DFT results

According to r2SCAN meta-GGA, ZnSiN2 [R3m] has a theoretical energy band gap of 1.14 eV.